Relaxed structures from a DFT study of Sc on Hf's site in free-standing monolayer 1T-HfS2

They can include metastable forms and reference structures, such as a clean host or a free molecule. Learned potentials proposed many of the starting structures, and made any amorphous part.

A slab (Hf35S72Sc, charge +2, net moment 3 μB), relaxed in r2SCAN+rVV10:
108
Lattice="21.7999 0 0 -10.8999 18.8793 0 0 0 19" pbc="T T F"
S 9.087 1.05 8.061
S 12.715 1.05 8.061
S 1.85 1.07 8.088
S 5.466 1.052 8.056
S 16.337 1.052 8.06
S 19.948 1.07 8.09
S 0 4.208 8.064
S 3.643 4.208 8.058
S 7.273 4.198 8.058
S 10.901 4.196 8.061
S 14.53 4.198 8.059
S 18.158 4.205 8.06
S -1.816 7.344 8.062
S 1.817 7.344 8.062
S 5.453 7.344 8.061
S 9.085 7.341 8.06
S 12.717 7.341 8.061
S 16.349 7.343 8.062
S -3.633 10.488 8.06
S 0 10.489 8.06
S 3.634 10.488 8.061
S 7.267 10.485 8.06
S 10.901 10.481 8.057
S 14.535 10.485 8.061
S -5.447 13.633 8.059
S -1.815 13.635 8.059
S 1.817 13.635 8.06
S 5.448 13.634 8.061
S 9.079 13.622 8.058
S 12.722 13.62 8.056
S 10.898 16.742 8.09
S -7.255 16.775 8.059
S -3.63 16.78 8.059
S 0.001 16.782 8.06
S 3.632 16.78 8.061
S 7.258 16.776 8.065
Sc 0 0 9.504
Hf 3.638 -0.001 9.497
Hf 7.269 0 9.499
Hf 10.901 0 9.499
Hf 14.532 0 9.5
Hf 18.162 0.001 9.505
Hf -1.819 3.149 9.505
Hf 5.455 3.149 9.493
Hf 9.084 3.147 9.499
Hf 12.715 3.147 9.5
Hf 1.819 3.15 9.502
Hf 16.343 3.151 9.496
Hf -3.633 6.294 9.5
Hf 0.001 6.299 9.506
Hf 3.635 6.294 9.501
Hf 7.268 6.293 9.499
Hf 10.9 6.293 9.499
Hf 14.533 6.294 9.501
Hf -5.449 9.439 9.498
Hf -1.816 9.441 9.498
Hf 1.817 9.441 9.498
Hf 5.451 9.439 9.499
Hf 9.084 9.437 9.499
Hf 12.717 9.438 9.499
Hf -7.265 12.584 9.499
Hf -3.631 12.585 9.497
Hf 0.001 12.586 9.497
Hf 3.633 12.586 9.498
Hf 7.267 12.584 9.497
Hf 10.9 12.579 9.492
Hf -9.081 15.727 9.498
Hf -5.443 15.73 9.5
Hf -1.814 15.731 9.498
Hf 1.816 15.732 9.499
Hf 5.445 15.731 9.504
Hf 9.08 15.729 9.507
S 0.002 2.14 10.917
S 3.647 2.103 10.937
S 7.27 2.099 10.936
S 10.9 2.097 10.937
S 14.53 2.099 10.938
S 18.154 2.105 10.942
S 5.454 5.245 10.937
S 9.085 5.244 10.937
S 12.716 5.244 10.938
S 16.348 5.246 10.939
S -1.821 5.26 10.944
S 1.822 5.259 10.943
S -3.633 8.394 10.937
S 0 8.398 10.941
S 3.635 8.395 10.937
S 7.268 8.391 10.936
S 10.901 8.39 10.937
S 14.534 8.391 10.937
S -5.447 11.536 10.936
S -1.816 11.538 10.936
S 1.816 11.538 10.936
S 5.448 11.535 10.936
S 9.084 11.533 10.936
S 12.717 11.534 10.936
S -7.255 14.673 10.94
S -3.628 14.681 10.938
S 0 14.683 10.936
S 3.628 14.68 10.94
S 7.256 14.67 10.943
S 10.903 14.668 10.938
S -9.045 17.809 10.912
S -5.435 17.826 10.939
S -1.813 17.829 10.936
S 1.814 17.829 10.937
S 5.434 17.826 10.943
S 9.048 17.809 10.918

A slab (Hf35S72Sc, charge +1), relaxed in r2SCAN+rVV10:
108
Lattice="21.7999 0 0 -10.8999 18.8793 0 0 0 19" pbc="T T F"
S 1.613 0.28 7.949
S 5.455 7.323 7.905
S 9.088 7.339 7.945
S -0.019 10.484 7.939
S 3.634 10.488 7.899
S 7.285 10.493 7.903
S 1.81 13.654 7.937
S 5.458 13.675 7.949
S 5.386 0.988 8.041
S 9.08 1.035 7.985
S 12.734 1.049 8.019
S 7.236 4.163 7.964
S 10.901 4.183 7.981
S 14.558 4.181 8.039
S -1.844 7.316 7.996
S 1.786 7.315 7.953
S 12.728 7.346 7.981
S 16.359 7.327 8.021
S -3.635 10.479 7.986
S 10.914 10.53 7.963
S 14.545 10.497 7.985
S -5.417 13.632 8.027
S -1.817 13.635 7.982
S 12.739 13.72 8.041
S -3.615 16.754 8.026
S 0.007 16.788 7.984
S 3.642 16.819 7.993
S 11.458 17.333 7.952
S 16.392 1.04 8.11
S 0.036 4.124 8.146
S 3.508 4.122 8.063
S 18.196 4.164 8.111
S 9.086 13.781 8.06
S -7.134 16.703 8.104
S 7.347 16.788 8.143
S 20.02 1.028 8.278
Hf 3.67 6.333 9.336
Hf 1.814 9.446 9.338
Hf 5.451 9.44 9.337
Hf 7.252 12.536 9.333
Hf 3.627 12.586 9.336
Hf 10.913 0.003 9.437
Hf 5.431 3.119 9.411
Hf 9.074 3.139 9.41
Hf 12.71 3.151 9.444
Hf 7.278 6.278 9.381
Hf 10.902 6.292 9.392
Hf 14.526 6.296 9.445
Hf -0.063 6.351 9.424
Hf 9.102 9.437 9.38
Hf 16.354 9.426 9.439
Hf -1.829 9.456 9.414
Hf 12.719 9.45 9.41
Hf -7.237 12.566 9.426
Hf -3.611 12.57 9.439
Hf 0.013 12.579 9.379
Hf 10.915 12.615 9.41
Hf -1.792 15.722 9.437
Hf 1.797 15.735 9.411
Hf 5.369 15.759 9.42
Hf -3.602 18.864 9.425
Hf 14.538 0.022 9.498
Hf 16.347 3.148 9.521
Hf 18.15 6.278 9.5
Hf -5.373 15.688 9.54
Hf 18.185 0.015 9.61
Hf 19.98 3.124 9.611
Hf -8.952 15.743 9.585
Hf -7.212 18.76 9.582
Hf 1.779 3.379 9.757
Hf 8.865 15.651 9.754
Sc 21.777 0.012 9.927
S 5.439 5.255 10.808
S 9.068 5.251 10.828
S 0.028 8.42 10.837
S 3.646 8.402 10.782
S 7.254 8.398 10.785
S 10.886 8.401 10.828
S 1.842 11.524 10.793
S 5.447 11.523 10.779
S 9.068 11.542 10.806
S 3.623 14.646 10.834
S 3.599 2.051 10.864
S 7.251 2.099 10.851
S 10.877 2.103 10.864
S 14.498 2.106 10.926
S -1.81 5.321 10.945
S 12.69 5.259 10.865
S 16.324 5.27 10.927
S -3.626 8.421 10.881
S 14.517 8.408 10.865
S -5.439 11.529 10.874
S -1.773 11.521 10.854
S 12.707 11.55 10.851
S -3.536 14.628 10.921
S 0.037 14.656 10.853
S 10.922 14.735 10.864
S -1.804 17.826 10.873
S 1.795 17.809 10.878
S 5.386 17.786 10.943
S 18.128 2.12 11.034
S 1.843 5.411 10.977
S -7.188 14.626 10.954
S 7.137 14.579 10.973
S -5.362 17.792 10.953
S 0.04 2.215 11.1
S -8.939 17.747 11.101
S 9 17.737 11.1

A slab (Hf35S72Sc, charge +1), relaxed in r2SCAN+rVV10:
108
Lattice="21.7999 0 0 -10.8999 18.8793 0 0 0 19" pbc="T T F"
S 19.947 0.974 7.9
S 0.085 4.186 7.931
S 18.058 4.196 7.923
S 14.387 4.247 8.033
S 3.795 4.256 8.014
S -1.817 7.37 7.981
S 7.25 16.689 8.024
S 10.91 16.681 8.048
S 1.775 1.071 8.132
S 16.392 1.066 8.131
S 1.871 7.355 8.064
S 16.284 7.359 8.06
S 7.269 10.439 8.142
S 10.891 10.439 8.139
S -3.647 10.515 8.068
S 0.01 10.512 8.069
S 3.658 10.486 8.115
S 14.504 10.487 8.115
S 9.077 13.527 8.074
S 1.821 13.647 8.125
S 5.444 13.615 8.115
S 12.72 13.61 8.115
S -5.456 13.653 8.128
S -1.819 13.657 8.126
S -7.265 16.791 8.129
S 3.635 16.786 8.13
S 5.462 1.062 8.177
S 9.085 1.061 8.2
S 12.705 1.065 8.177
S 7.288 4.194 8.203
S 10.887 4.191 8.208
S 5.48 7.327 8.163
S 9.083 7.313 8.2
S 12.682 7.327 8.163
S -3.636 16.788 8.159
S -0.002 16.79 8.156
Hf 19.97 3.163 9.085
Hf 2.04 3.258 9.248
Hf 16.143 3.27 9.283
Hf -3.633 6.325 9.413
Hf -0.009 6.313 9.426
Hf 7.344 18.746 9.4
Hf -5.448 9.464 9.498
Hf -1.821 9.456 9.467
Hf 1.805 9.452 9.5
Hf -3.642 12.6 9.55
Hf -0.004 12.597 9.548
Hf 10.902 12.57 9.547
Hf 9.11 15.674 9.451
Sc 10.832 18.787 9.457
Hf 5.519 3.119 9.64
Hf 9.083 3.137 9.648
Hf 3.66 6.366 9.589
Hf 14.504 6.372 9.588
Hf 9.081 9.43 9.613
Hf 5.464 9.458 9.585
Hf 12.703 9.462 9.582
Hf -7.272 12.597 9.556
Hf 3.628 12.576 9.557
Hf 7.272 12.572 9.558
Hf -5.475 15.739 9.59
Hf -1.825 15.729 9.597
Hf 1.823 15.733 9.574
Hf 5.452 15.69 9.564
Hf 12.694 15.734 9.55
Hf -7.333 18.872 9.571
Hf -3.653 18.851 9.6
Hf -0.001 18.853 9.601
Hf 3.659 18.867 9.561
Hf 12.649 3.127 9.654
Hf 7.272 6.297 9.656
Hf 10.89 6.3 9.658
S -1.831 5.184 10.729
S 3.53 2.169 10.939
S 14.641 2.152 10.945
S 1.768 5.162 10.853
S 16.394 5.177 10.865
S -3.621 8.354 10.896
S -0.02 8.352 10.899
S 9.036 17.689 10.891
S 5.519 17.855 10.939
S 5.417 5.247 11.04
S 12.749 5.249 11.046
S 3.594 8.398 11.004
S 14.567 8.401 11.005
S -5.443 11.517 10.974
S -1.819 11.504 10.954
S 1.805 11.517 10.974
S 5.437 11.531 11.008
S 9.083 11.537 11.01
S 12.721 11.533 11.007
S -7.283 14.673 11.002
S -3.642 14.671 11.013
S 0.009 14.672 11.008
S 3.642 14.677 11.002
S 7.273 14.654 10.962
S 10.883 14.654 10.967
S -9.13 17.834 10.96
S -5.486 17.839 11.022
S -1.816 17.82 11.041
S 1.854 17.834 11.018
S -0.839 1.947 11.1
S 18.851 1.924 11.055
S 7.258 2.079 11.082
S 10.909 2.076 11.086
S 9.082 5.237 11.091
S 7.254 8.402 11.057
S 10.91 8.403 11.056

A slab (Hf35S72Sc, charge +1), relaxed in r2SCAN+rVV10:
108
Lattice="21.7999 0 0 -10.8999 18.8793 0 0 0 19" pbc="T T F"
S 16.327 1.068 7.904
S 12.735 1.047 8.042
S 20.074 1.153 7.951
S 14.55 4.198 8.033
S 18.166 4.245 7.995
S 0.064 4.265 8.017
S -1.816 7.387 8.019
S 1.841 7.371 8.039
S 16.336 7.378 8.042
S -0.016 10.514 8.034
S 3.632 10.473 8.041
S 9.073 13.46 8.034
S 1.789 13.639 8.026
S 5.437 13.565 8.033
S 7.26 16.627 7.975
S 3.601 16.778 7.998
S 5.482 1.066 8.122
S 9.097 1.057 8.082
S 2.001 1.176 8.053
S 7.3 4.201 8.088
S 10.92 4.194 8.067
S 3.708 4.251 8.063
S 5.482 7.339 8.059
S 9.104 7.329 8.086
S 12.724 7.345 8.071
S 7.27 10.419 8.056
S -3.659 10.529 8.055
S 10.905 10.475 8.113
S 14.504 10.534 8.089
S -5.5 13.684 8.111
S -1.851 13.662 8.061
S -3.676 16.804 8.1
S -0.024 16.794 8.051
S 12.66 13.765 8.23
S -7.397 16.774 8.228
S 10.564 16.98 8.629
Hf 18.168 0.04 9.14
Hf -1.789 3.199 9.397
Hf 16.384 3.169 9.441
Hf -3.618 6.318 9.449
Hf 5.376 15.721 9.397
Hf 7.28 0.026 9.548
Hf 10.908 0.01 9.498
Sc 0.228 0.397 9.503
Hf 9.114 3.149 9.522
Hf 12.747 3.141 9.483
Hf 5.492 3.171 9.544
Hf 1.893 3.28 9.502
Hf -0.001 6.344 9.457
Hf 3.652 6.327 9.501
Hf 7.291 6.284 9.531
Hf 10.922 6.272 9.517
Hf 14.55 6.295 9.486
Hf 5.418 9.386 9.501
Hf 9.097 9.392 9.547
Hf 12.726 9.414 9.529
Hf -5.447 9.451 9.494
Hf -1.831 9.469 9.474
Hf 1.795 9.458 9.468
Hf 7.164 12.411 9.503
Hf -3.654 12.611 9.509
Hf -0.029 12.596 9.478
Hf 3.585 12.577 9.453
Hf 14.523 12.592 9.534
Hf 8.85 15.327 9.508
Hf -1.825 15.749 9.507
Hf 1.789 15.73 9.466
Hf 3.643 18.875 9.463
Hf 3.663 0.051 9.608
Hf 10.924 12.515 9.605
Hf -5.449 15.774 9.556
Hf -9.049 15.752 9.863
S 9.419 17.643 10.38
S 18.222 1.983 10.774
S 5.589 17.849 10.772
S 10.947 2.096 10.939
S 14.598 2.08 10.884
S 12.756 5.228 10.933
S 16.387 5.22 10.895
S -1.821 5.284 10.878
S 1.825 5.339 10.939
S -3.636 8.408 10.913
S -0.014 8.425 10.91
S 3.612 8.419 10.942
S 14.556 8.376 10.942
S 5.385 11.506 10.947
S -1.83 11.556 10.926
S 1.792 11.551 10.912
S -0.003 14.694 10.923
S 3.616 14.684 10.887
S 1.868 17.829 10.905
S 7.305 2.121 10.979
S 3.66 2.189 10.987
S 0.017 2.323 10.952
S 9.113 5.243 10.963
S 5.462 5.28 10.962
S 7.252 8.382 10.959
S 10.917 8.368 10.971
S 9.028 11.49 10.971
S 12.731 11.506 11
S -5.461 11.552 10.952
S 7.117 14.588 10.974
S 10.773 14.598 11.033
S -3.639 14.7 10.961
S -1.779 17.837 10.952
S -5.406 17.855 11.005
S -7.236 14.672 11.096
S -9.04 17.96 11.052

A slab (Hf35S72Sc, net moment 1 μB), relaxed in r2SCAN+rVV10:
108
Lattice="21.7999 0 0 -10.8999 18.8793 0 0 0 19" pbc="T T F"
S 5.46 1.048 8.061
S 9.086 1.046 8.061
S 12.714 1.046 8.061
S 16.34 1.048 8.061
S 1.85 1.069 8.059
S 19.95 1.069 8.059
S 0 4.207 8.06
S 3.637 4.205 8.061
S 7.269 4.197 8.055
S 10.9 4.195 8.055
S 14.531 4.197 8.055
S 18.163 4.205 8.062
S -1.814 7.346 8.067
S 1.814 7.346 8.067
S 5.449 7.346 8.061
S 9.083 7.342 8.055
S 12.717 7.342 8.055
S 16.351 7.346 8.061
S -3.63 10.49 8.066
S 0 10.49 8.071
S 3.63 10.49 8.066
S 7.263 10.488 8.061
S 10.9 10.486 8.055
S 14.537 10.488 8.061
S -5.444 13.635 8.066
S -1.815 13.634 8.07
S 1.815 13.634 8.07
S 5.445 13.635 8.067
S 9.077 13.628 8.061
S 12.723 13.628 8.06
S 10.9 16.743 8.059
S -7.256 16.776 8.059
S -3.63 16.777 8.066
S 0 16.778 8.066
S 3.631 16.777 8.067
S 7.257 16.776 8.06
Sc 0 0 9.502
Hf 3.596 0 9.5
Hf 7.253 0 9.5
Hf 10.9 0 9.5
Hf 14.547 0 9.5
Hf 18.204 0.001 9.5
Hf -1.798 3.115 9.501
Hf 1.798 3.114 9.501
Hf 5.439 3.14 9.489
Hf 9.08 3.144 9.492
Hf 12.72 3.144 9.492
Hf 16.36 3.141 9.489
Hf -3.626 6.281 9.501
Hf 0 6.281 9.512
Hf 3.626 6.281 9.5
Hf 7.262 6.292 9.492
Hf 10.9 6.293 9.491
Hf 14.537 6.292 9.492
Hf -5.45 9.44 9.5
Hf -1.817 9.435 9.508
Hf 1.818 9.435 9.508
Hf 5.45 9.44 9.5
Hf 9.082 9.444 9.492
Hf 12.717 9.445 9.492
Hf -7.273 12.599 9.499
Hf -3.637 12.588 9.508
Hf 0 12.586 9.509
Hf 3.638 12.588 9.508
Hf 7.274 12.599 9.5
Hf 10.9 12.599 9.488
Hf -5.46 15.739 9.512
Hf -1.82 15.736 9.508
Hf 1.82 15.736 9.508
Hf 5.461 15.739 9.512
Hf -9.102 15.765 9.5
Hf 9.102 15.766 9.5
S 0 2.137 10.942
S 3.643 2.103 10.941
S 7.269 2.102 10.933
S 10.9 2.102 10.933
S 14.531 2.102 10.934
S 18.157 2.104 10.941
S 5.455 5.244 10.934
S 9.085 5.245 10.929
S 12.715 5.245 10.929
S 16.345 5.245 10.934
S -1.823 5.252 10.94
S 1.823 5.252 10.94
S -3.637 8.392 10.939
S 0 8.394 10.945
S 3.637 8.392 10.939
S 7.27 8.389 10.933
S 10.9 8.39 10.929
S 14.53 8.389 10.933
S -5.451 11.534 10.939
S -1.817 11.537 10.945
S 1.817 11.537 10.945
S 5.451 11.534 10.939
S 9.086 11.533 10.933
S 12.714 11.533 10.933
S -7.263 14.675 10.939
S -3.631 14.683 10.945
S 0 14.685 10.945
S 3.631 14.683 10.945
S 7.263 14.675 10.939
S 10.9 14.673 10.94
S -9.049 17.811 10.942
S -5.44 17.832 10.939
S -1.814 17.833 10.939
S 1.814 17.833 10.939
S 5.44 17.832 10.939
S 9.05 17.811 10.942

A slab (Hf35S72Sc, net moment 1 μB), relaxed in r2SCAN+rVV10:
108
Lattice="21.7999 0 0 -10.8999 18.8793 0 0 0 19" pbc="T T F"
S 1.613 0.279 7.929
S 5.452 7.329 7.906
S 9.084 7.344 7.948
S -0.014 10.485 7.936
S 3.633 10.492 7.916
S 7.281 10.498 7.908
S 1.815 13.651 7.944
S 11.458 17.333 7.937
S 5.388 0.991 8.026
S 9.083 1.037 7.972
S 12.735 1.049 8.017
S 7.235 4.168 7.959
S 10.901 4.186 7.969
S 14.556 4.182 8.034
S -1.842 7.317 7.99
S 1.786 7.321 7.959
S 12.726 7.347 7.973
S 16.357 7.327 8.014
S -3.633 10.478 7.979
S 10.908 10.532 7.966
S 14.541 10.496 7.972
S -5.416 13.626 8.012
S -1.812 13.632 7.979
S 5.455 13.673 7.97
S 12.735 13.716 8.034
S -3.61 16.754 8.008
S 0.011 16.786 7.982
S 3.644 16.815 7.996
S 16.389 1.039 8.106
S 0.032 4.132 8.138
S 3.51 4.13 8.05
S 18.192 4.166 8.1
S 9.08 13.774 8.064
S -7.134 16.702 8.087
S 7.338 16.785 8.147
S 20.015 1.029 8.269
Hf 3.671 6.341 9.346
Hf 10.914 0.003 9.431
Hf 5.431 3.123 9.402
Hf 9.076 3.144 9.403
Hf 12.706 3.154 9.442
Hf 7.276 6.281 9.383
Hf 10.898 6.295 9.393
Hf 14.522 6.299 9.441
Hf -0.062 6.354 9.427
Hf 1.818 9.447 9.351
Hf 5.453 9.44 9.352
Hf 9.098 9.438 9.388
Hf 12.715 9.448 9.408
Hf 16.354 9.425 9.43
Hf -1.824 9.456 9.412
Hf 7.247 12.53 9.357
Hf -7.237 12.559 9.419
Hf -3.606 12.566 9.428
Hf 0.017 12.576 9.387
Hf 3.628 12.583 9.357
Hf 10.911 12.613 9.413
Hf -1.785 15.718 9.428
Hf 1.799 15.731 9.419
Hf 5.367 15.755 9.438
Hf -3.597 18.866 9.412
Hf 14.534 0.019 9.499
Hf 16.343 3.151 9.518
Hf 18.15 6.283 9.494
Hf -5.365 15.684 9.516
Hf 18.179 0.015 9.607
Hf 19.977 3.128 9.6
Hf -8.947 15.736 9.571
Hf -7.206 18.758 9.563
Hf 1.782 3.383 9.741
Hf 8.862 15.647 9.752
Sc 21.777 0.013 9.91
S 3.598 2.048 10.848
S 7.251 2.096 10.846
S 5.442 5.249 10.809
S 9.069 5.248 10.833
S 0.024 8.418 10.842
S 3.646 8.399 10.804
S 7.259 8.393 10.795
S 10.889 8.399 10.839
S 1.839 11.522 10.809
S 5.447 11.519 10.808
S 9.076 11.539 10.819
S 10.877 2.103 10.859
S 14.498 2.108 10.929
S -1.813 5.317 10.941
S 12.693 5.259 10.863
S 16.325 5.27 10.925
S -3.627 8.42 10.882
S 14.519 8.406 10.86
S -5.437 11.527 10.866
S -1.778 11.52 10.859
S 12.711 11.549 10.852
S -7.184 14.628 10.944
S -3.539 14.629 10.908
S 3.62 14.648 10.851
S 0.032 14.658 10.864
S 10.926 14.739 10.859
S -5.362 17.789 10.937
S -1.805 17.826 10.863
S 1.792 17.812 10.884
S 5.389 17.794 10.95
S 18.13 2.121 11.028
S 1.841 5.405 10.98
S 7.142 14.583 10.994
S 0.042 2.215 11.088
S -8.939 17.749 11.081
S 9.005 17.739 11.094

A slab (Hf35S72Sc, charge +1), relaxed in HSE06:
108
Lattice="21.8967 0 0 -10.9484 18.9631 0 0 0 19" pbc="T T F"
S 1.631 0.266 7.926
S 5.473 7.364 7.923
S 3.644 10.538 7.919
S 7.307 10.54 7.922
S 11.534 17.419 7.926
S 5.41 1.001 8.042
S 9.118 1.045 7.988
S 12.786 1.056 8.023
S 7.262 4.189 7.973
S 10.944 4.206 7.985
S 14.618 4.203 8.038
S -1.856 7.355 8.004
S 1.79 7.356 7.97
S 9.12 7.376 7.957
S 12.778 7.382 7.985
S 16.428 7.362 8.024
S -3.656 10.528 7.991
S -0.024 10.534 7.951
S 14.603 10.543 7.988
S 10.951 10.578 7.972
S -5.445 13.695 8.028
S -1.829 13.698 7.988
S 1.813 13.716 7.95
S 5.473 13.734 7.968
S 12.787 13.777 8.041
S -3.634 16.831 8.028
S 0.003 16.865 7.99
S 3.649 16.893 8.002
S 16.46 1.044 8.109
S 3.517 4.157 8.079
S 18.275 4.187 8.11
S 9.106 13.838 8.076
S -7.163 16.778 8.098
S 0.038 4.158 8.155
S 7.366 16.851 8.152
S 20.106 1.034 8.271
Hf 10.956 0.007 9.438
Hf 5.449 3.138 9.415
Hf 9.11 3.157 9.412
Hf 12.763 3.168 9.442
Hf 7.305 6.31 9.393
Hf 10.946 6.322 9.394
Hf 14.586 6.326 9.442
Hf -0.071 6.389 9.434
Hf 3.682 6.372 9.353
Hf -1.845 9.502 9.42
Hf 1.814 9.494 9.352
Hf 5.467 9.485 9.355
Hf 9.136 9.482 9.392
Hf 12.769 9.495 9.412
Hf 16.42 9.471 9.439
Hf -7.275 12.624 9.422
Hf -3.634 12.629 9.438
Hf 0.004 12.639 9.386
Hf 3.633 12.644 9.351
Hf 7.271 12.589 9.351
Hf 10.955 12.675 9.413
Hf -1.805 15.796 9.439
Hf 1.797 15.809 9.419
Hf 5.379 15.83 9.43
Hf -3.622 18.952 9.422
Hf 14.598 0.025 9.498
Hf 16.418 3.163 9.514
Hf 18.225 6.308 9.5
Hf -5.399 15.759 9.537
Hf 18.264 0.014 9.603
Hf 20.068 3.138 9.604
Hf -8.99 15.817 9.572
Hf -7.245 18.84 9.572
Hf 1.782 3.417 9.772
Hf 8.88 15.711 9.769
Sc 21.878 0.01 9.89
S 7.278 2.11 10.848
S 5.459 5.279 10.814
S 9.106 5.275 10.83
S 3.653 8.446 10.796
S 7.283 8.438 10.795
S 10.933 8.439 10.829
S 0.016 8.465 10.845
S 1.838 11.581 10.803
S 5.461 11.577 10.795
S 9.105 11.596 10.813
S 12.759 11.605 10.847
S 3.627 14.717 10.843
S 3.604 2.059 10.853
S 10.922 2.117 10.861
S 14.561 2.12 10.919
S -1.825 5.343 10.942
S 12.743 5.284 10.86
S 16.392 5.292 10.92
S 14.576 8.446 10.861
S -3.65 8.459 10.879
S -5.471 11.583 10.869
S -1.792 11.577 10.855
S -7.226 14.694 10.945
S -3.559 14.697 10.918
S 0.027 14.726 10.855
S 10.967 14.812 10.85
S -5.39 17.873 10.945
S -1.818 17.91 10.869
S 1.798 17.895 10.878
S 5.409 17.872 10.94
S 18.208 2.129 11.021
S 1.843 5.452 10.993
S 7.148 14.641 10.99
S 0.039 2.216 11.081
S -8.983 17.828 11.081
S 9.049 17.82 11.079

A slab (Hf35S72Sc, charge +1), relaxed in HSE06:
108
Lattice="21.8967 0 0 -10.9484 18.9631 0 0 0 19" pbc="T T F"
S 20.041 0.973 7.901
S 0.087 4.195 7.928
S 18.149 4.203 7.917
S 3.823 4.282 7.978
S 14.444 4.273 7.987
S -1.819 7.393 7.964
S 1.879 7.384 8.043
S 16.368 7.388 8.03
S -3.654 10.558 8.037
S 0.014 10.555 8.044
S 7.289 16.767 8.014
S 10.961 16.76 8.034
S 1.778 1.078 8.126
S 5.487 1.066 8.143
S 12.77 1.067 8.142
S 16.479 1.072 8.123
S 5.508 7.366 8.129
S 12.742 7.365 8.12
S 3.676 10.534 8.089
S 7.303 10.493 8.113
S 10.942 10.493 8.103
S 14.576 10.535 8.078
S 9.12 13.593 8.052
S -5.474 13.714 8.093
S -1.82 13.715 8.094
S 1.835 13.707 8.099
S 5.472 13.68 8.095
S 12.781 13.675 8.086
S -7.295 16.868 8.102
S -3.648 16.86 8.123
S 0.005 16.861 8.121
S 3.66 16.862 8.109
S 9.13 1.064 8.157
S 7.325 4.217 8.161
S 10.936 4.214 8.162
S 9.125 7.353 8.159
Hf 20.065 3.166 9.091
Hf 2.071 3.279 9.216
Hf 16.197 3.294 9.243
Hf -3.646 6.349 9.391
Hf -0.002 6.337 9.409
Hf -1.824 9.495 9.439
Hf 9.157 15.743 9.434
Hf 7.388 18.824 9.397
Sc 10.883 18.864 9.45
Hf 14.566 6.407 9.544
Hf -5.467 9.506 9.459
Hf 1.818 9.494 9.472
Hf 12.762 9.508 9.539
Hf 3.648 12.633 9.529
Hf 7.309 12.63 9.532
Hf 10.957 12.628 9.515
Hf -7.299 12.654 9.516
Hf -3.652 12.655 9.512
Hf 0.001 12.652 9.515
Hf 1.836 15.804 9.543
Hf 5.481 15.76 9.545
Hf 12.757 15.805 9.523
Hf -7.359 18.957 9.544
Hf 3.679 18.953 9.535
Hf 5.556 3.136 9.598
Hf 12.7 3.144 9.606
Hf 9.127 3.153 9.598
Hf 7.311 6.328 9.613
Hf 10.94 6.332 9.61
Hf 3.686 6.4 9.555
Hf 5.494 9.504 9.553
Hf 9.126 9.477 9.575
Hf -5.493 15.809 9.553
Hf -1.827 15.798 9.558
Hf -3.664 18.935 9.556
Hf 0.003 18.937 9.557
S -1.836 5.205 10.712
S 1.795 5.185 10.822
S 16.455 5.201 10.827
S 3.565 2.184 10.902
S 14.694 2.172 10.904
S -3.637 8.392 10.862
S -0.015 8.39 10.871
S -5.462 11.567 10.932
S -1.823 11.555 10.918
S 1.816 11.568 10.941
S 7.31 14.717 10.938
S 10.941 14.715 10.938
S 9.085 17.76 10.878
S -9.157 17.908 10.934
S 5.54 17.933 10.918
S 7.302 2.089 11.034
S 10.956 2.088 11.036
S 5.453 5.272 10.998
S 9.129 5.261 11.04
S 12.804 5.275 10.996
S 3.619 8.437 10.97
S 7.294 8.439 11.016
S 10.964 8.44 11.009
S 14.632 8.441 10.96
S 5.465 11.582 10.976
S 9.131 11.586 10.975
S 12.785 11.583 10.966
S -7.305 14.735 10.964
S -3.652 14.736 10.97
S 0.011 14.738 10.969
S 3.658 14.741 10.973
S -5.499 17.918 10.982
S -1.82 17.901 10.994
S 1.86 17.916 10.98
S -0.841 1.937 11.099
S 18.963 1.916 11.061
